DFT results

[r2SCAN with spin–orbit coupling] D024 HfPt3 [P63/mmc], free holes (remark: The undoped crystal's own electrons and holes change the coefficient by 10 μV/K or more up to 10²⁰ per cm³ at 300 K, up to 10²¹ at 600 K and up to 10²¹ at 900 K, and the second set's often at heavier doping and lower temperature too. Those values, of which some even have their sign reversed, hang on the overlap, and on giving electrons and holes the same relaxation time. HSE06 gives these bands no gap): Seebeck coefficient at 300 K (doping 1e+18 per cm³) = -7 μV/K, Seebeck coefficient at 300 K (doping 1e+19 per cm³) = -7 μV/K, Seebeck coefficient at 300 K (doping 1e+20 per cm³) = -7 μV/K, Seebeck coefficient at 300 K (doping 1e+21 per cm³) = 18 μV/K
[HSE06 with spin–orbit coupling] Ca5SnS6 [C2/m], electron carriers: Seebeck coefficient at 300 K (doping 1e+18 per cm³) = -502 μV/K, Seebeck coefficient at 300 K (doping 1e+19 per cm³) = -306 μV/K, Seebeck coefficient at 300 K (doping 1e+20 per cm³) = -130 μV/K, Seebeck coefficient at 300 K (doping 1e+21 per cm³) = -29 μV/K
[r2SCAN with spin–orbit coupling] yttrium dititanate [Cmc21], free holes (remark: The holes are so heavy that they may hop rather than move in bands, which the calculation assumes): Seebeck coefficient at 300 K (doping 1e+18 per cm³) = 774 μV/K, Seebeck coefficient at 300 K (doping 1e+19 per cm³) = 576 μV/K, Seebeck coefficient at 300 K (doping 1e+20 per cm³) = 379 μV/K, Seebeck coefficient at 300 K (doping 1e+21 per cm³) = 189 μV/K
[HSE06 with spin–orbit coupling] BeCN2 [I-4m2], free holes: Seebeck coefficient at 300 K (doping 1e+18 per cm³) = 603 μV/K, Seebeck coefficient at 300 K (doping 1e+19 per cm³) = 405 μV/K, Seebeck coefficient at 300 K (doping 1e+20 per cm³) = 213 μV/K, Seebeck coefficient at 300 K (doping 1e+21 per cm³) = 64 μV/K
[r2SCAN with spin–orbit coupling] orthorhombic lanthanum yttriate, electron carriers: Seebeck coefficient at 300 K (doping 1e+18 per cm³) = -655 μV/K, Seebeck coefficient at 300 K (doping 1e+19 per cm³) = -457 μV/K, Seebeck coefficient at 300 K (doping 1e+20 per cm³) = -264 μV/K, Seebeck coefficient at 300 K (doping 1e+21 per cm³) = -112 μV/K
[HSE06 with spin–orbit coupling] ZrSnO4 [Cmmm], electron carriers: Seebeck coefficient at 300 K (doping 1e+18 per cm³) = -374 μV/K, Seebeck coefficient at 300 K (doping 1e+19 per cm³) = -187 μV/K, Seebeck coefficient at 300 K (doping 1e+20 per cm³) = -56 μV/K
[r2SCAN with spin–orbit coupling] CaMgGe [P-62m], electron carriers (remark: The undoped crystal's own electrons and holes change the coefficient by 10 μV/K or more up to 10¹⁸ per cm³ at 300 K, up to 10¹⁹ at 600 K and up to 10¹⁹ at 900 K, and the second set's often at heavier doping and lower temperature too. Those values hang on the gap, and on giving electrons and holes the same relaxation time. r2SCAN usually makes a gap too narrow. HSE06 gives these bands a gap of 0.24 eV): Seebeck coefficient at 300 K (doping 1e+18 per cm³) = -162 μV/K, Seebeck coefficient at 300 K (doping 1e+19 per cm³) = -104 μV/K, Seebeck coefficient at 300 K (doping 1e+20 per cm³) = -65 μV/K
[HSE06 with spin–orbit coupling] ZnSnF4 [P-1], electron carriers: Seebeck coefficient at 300 K (doping 1e+18 per cm³) = -457 μV/K, Seebeck coefficient at 300 K (doping 1e+19 per cm³) = -262 μV/K, Seebeck coefficient at 300 K (doping 1e+20 per cm³) = -95 μV/K, Seebeck coefficient at 300 K (doping 1e+21 per cm³) = -48 μV/K
[HSE06 with spin–orbit coupling] LiGa(NH2)4 [P21], free holes: Seebeck coefficient at 300 K (doping 1e+18 per cm³) = 623 μV/K, Seebeck coefficient at 300 K (doping 1e+19 per cm³) = 425 μV/K, Seebeck coefficient at 300 K (doping 1e+20 per cm³) = 233 μV/K, Seebeck coefficient at 300 K (doping 1e+21 per cm³) = 78 μV/K
[HSE06 with spin–orbit coupling] CdGeO3 ilmenite [R-3], electrons: Seebeck coefficient at 300 K (doping 1e+18 per cm³) = -312 μV/K, Seebeck coefficient at 300 K (doping 1e+19 per cm³) = -134 μV/K, Seebeck coefficient at 300 K (doping 1e+20 per cm³) = -35 μV/K
[HSE06 with spin–orbit coupling] orthorhombic vanadia [Pmmn], electron carriers: Seebeck coefficient at 300 K (doping 1e+18 per cm³) = -645 μV/K, Seebeck coefficient at 300 K (doping 1e+19 per cm³) = -447 μV/K, Seebeck coefficient at 300 K (doping 1e+20 per cm³) = -254 μV/K, Seebeck coefficient at 300 K (doping 1e+21 per cm³) = -94 μV/K
[r2SCAN with spin–orbit coupling] Bi2MgTe4 [R-3m], free holes (remark: The undoped crystal's own electrons and holes change the coefficient by 10 μV/K or more up to 10¹⁹ per cm³ at 600 K and up to 10²⁰ at 900 K, and the second set's often at heavier doping and lower temperature too. Those values, of which some even have their sign reversed, hang on the gap, and on giving electrons and holes the same relaxation time. r2SCAN usually makes a gap too narrow. HSE06 gives these bands a gap of 0.32 eV): Seebeck coefficient at 300 K (doping 1e+18 per cm³) = 370 μV/K, Seebeck coefficient at 300 K (doping 1e+19 per cm³) = 205 μV/K, Seebeck coefficient at 300 K (doping 1e+20 per cm³) = 92 μV/K, Seebeck coefficient at 300 K (doping 1e+21 per cm³) = 78 μV/K
[r2SCAN with spin–orbit coupling] MgHg4S5 [I-4m2], holes (remark: The undoped crystal's own electrons and holes change the coefficient by 10 μV/K or more up to 10¹⁹ per cm³ at 600 K and up to 10¹⁹ at 900 K, and the second set's often at heavier doping and lower temperature too. Those values, of which some even have their sign reversed, hang on the gap, and on giving electrons and holes the same relaxation time. r2SCAN usually makes a gap too narrow. HSE06 gives these bands a gap of 0.94 eV): Seebeck coefficient at 300 K (doping 1e+18 per cm³) = 530 μV/K, Seebeck coefficient at 300 K (doping 1e+19 per cm³) = 338 μV/K, Seebeck coefficient at 300 K (doping 1e+20 per cm³) = 172 μV/K, Seebeck coefficient at 300 K (doping 1e+21 per cm³) = 48 μV/K
[HSE06 with spin–orbit coupling] sodium octafluorotantalate [C2/c], free holes (remark: The holes are so heavy that they may hop rather than move in bands, which the calculation assumes): Seebeck coefficient at 300 K (doping 1e+18 per cm³) = 787 μV/K, Seebeck coefficient at 300 K (doping 1e+19 per cm³) = 589 μV/K, Seebeck coefficient at 300 K (doping 1e+20 per cm³) = 390 μV/K, Seebeck coefficient at 300 K (doping 1e+21 per cm³) = 193 μV/K
[r2SCAN with spin–orbit coupling] Cu2GaAlSe4 [I-4], electron carriers: Seebeck coefficient at 300 K (doping 1e+18 per cm³) = -233 μV/K, Seebeck coefficient at 300 K (doping 1e+19 per cm³) = -83 μV/K, Seebeck coefficient at 300 K (doping 1e+20 per cm³) = -27 μV/K
[r2SCAN with spin–orbit coupling] Ca2SiB2O7 [P-421m], holes (remark: The holes are so heavy that they may hop rather than move in bands, which the calculation assumes): Seebeck coefficient at 300 K (doping 1e+18 per cm³) = 811 μV/K, Seebeck coefficient at 300 K (doping 1e+19 per cm³) = 613 μV/K, Seebeck coefficient at 300 K (doping 1e+20 per cm³) = 415 μV/K, Seebeck coefficient at 300 K (doping 1e+21 per cm³) = 218 μV/K
[HSE06 with spin–orbit coupling] Sr3Si2P4 [C2/c], free holes: Seebeck coefficient at 300 K (doping 1e+18 per cm³) = 596 μV/K, Seebeck coefficient at 300 K (doping 1e+19 per cm³) = 398 μV/K, Seebeck coefficient at 300 K (doping 1e+20 per cm³) = 205 μV/K, Seebeck coefficient at 300 K (doping 1e+21 per cm³) = 45 μV/K
[HSE06 with spin–orbit coupling] Hf3GeO8 [I-42m], free holes: Seebeck coefficient at 300 K (doping 1e+18 per cm³) = 677 μV/K, Seebeck coefficient at 300 K (doping 1e+19 per cm³) = 480 μV/K, Seebeck coefficient at 300 K (doping 1e+20 per cm³) = 288 μV/K, Seebeck coefficient at 300 K (doping 1e+21 per cm³) = 141 μV/K
[HSE06 with spin–orbit coupling] Rb2As3 [Fmmm], holes: Seebeck coefficient at 300 K (doping 1e+18 per cm³) = 433 μV/K, Seebeck coefficient at 300 K (doping 1e+19 per cm³) = 241 μV/K, Seebeck coefficient at 300 K (doping 1e+20 per cm³) = 88 μV/K, Seebeck coefficient at 300 K (doping 1e+21 per cm³) = 25 μV/K
[r2SCAN with spin–orbit coupling] Ag2GeSe2S [Cmc21], free holes (remark: The undoped crystal's own electrons and holes change the coefficient by 10 μV/K or more up to 10¹⁸ per cm³ at 600 K and up to 10¹⁹ at 900 K, and the second set's often at heavier doping and lower temperature too. Those values, of which some even have their sign reversed, hang on the gap, and on giving electrons and holes the same relaxation time. r2SCAN usually makes a gap too narrow. HSE06 gives these bands a gap of 1.05 eV): Seebeck coefficient at 300 K (doping 1e+18 per cm³) = 526 μV/K, Seebeck coefficient at 300 K (doping 1e+19 per cm³) = 329 μV/K, Seebeck coefficient at 300 K (doping 1e+20 per cm³) = 144 μV/K, Seebeck coefficient at 300 K (doping 1e+21 per cm³) = 51 μV/K
[HSE06 with spin–orbit coupling] ZrMoO5 [C2/c], free holes: Seebeck coefficient at 300 K (doping 1e+18 per cm³) = 688 μV/K, Seebeck coefficient at 300 K (doping 1e+19 per cm³) = 489 μV/K, Seebeck coefficient at 300 K (doping 1e+20 per cm³) = 290 μV/K, Seebeck coefficient at 300 K (doping 1e+21 per cm³) = 81 μV/K
[r2SCAN with spin–orbit coupling] HgGeSe [C2/m], electron carriers (remark: The undoped crystal's own electrons and holes change the coefficient by 10 μV/K or more up to 10²¹ per cm³ at 300 K, up to 10²¹ at 600 K and up to 10²¹ at 900 K, and the second set's often at heavier doping and lower temperature too. Those values hang on the overlap, and on giving electrons and holes the same relaxation time. r2SCAN can close a real gap. HSE06 gives these bands no gap): Seebeck coefficient at 300 K (doping 1e+18 per cm³) = -19 μV/K, Seebeck coefficient at 300 K (doping 1e+19 per cm³) = -19 μV/K, Seebeck coefficient at 300 K (doping 1e+20 per cm³) = -20 μV/K, Seebeck coefficient at 300 K (doping 1e+21 per cm³) = -20 μV/K
[HSE06 with spin–orbit coupling] Cu2GeO3 [Imm2], electron carriers: Seebeck coefficient at 300 K (doping 1e+18 per cm³) = -383 μV/K, Seebeck coefficient at 300 K (doping 1e+19 per cm³) = -194 μV/K, Seebeck coefficient at 300 K (doping 1e+20 per cm³) = -59 μV/K
[HSE06 with spin–orbit coupling] Hf3O3N2 [Cm], free holes: Seebeck coefficient at 300 K (doping 1e+18 per cm³) = 643 μV/K, Seebeck coefficient at 300 K (doping 1e+19 per cm³) = 445 μV/K, Seebeck coefficient at 300 K (doping 1e+20 per cm³) = 256 μV/K, Seebeck coefficient at 300 K (doping 1e+21 per cm³) = 102 μV/K